| Formula | Case | Method | Remark | ΔrH(298 K) [eV] |
|---|---|---|---|---|
| reaction Ir(acac)(CO)2(g) + 3 O3(g) → Ir(s) + 7 CO(g) + 7/2 H2(g) + 3 O2(g) | acac: acetylacetonate | CCSD(T) with measured sublimation enthalpies | - | -5.62 |
| the reaction Ru(acac)3(g) + 3/2 Al(CH3)3(g) → Ru(s) + 3/2 Al(acac)(CH3)2(g) + 15/4 C2H4(g) + 3/2 CO2(g) | acac: acetylacetonate | ωB97M-V with measured sublimation enthalpies | this method missed its lab check | -2.05 |
| net reaction MoI4(gas) + 2 CH3OH(gas) → Mo(solid) + 2 HCHO(gas) + 4 HI(gas) | - | ωB97M(2) with measured sublimation enthalpies | the same calculation in ωB97M-V missed its lab check | 2.34 |
| conversion of RhH(PF3)4(g) + 2 H2O2(g) into elemental Rh(s) + 4 POF3(g) + 5/2 H2(g) | - | ωB97M-V with measured sublimation enthalpies | this method missed its lab check | -7.30 |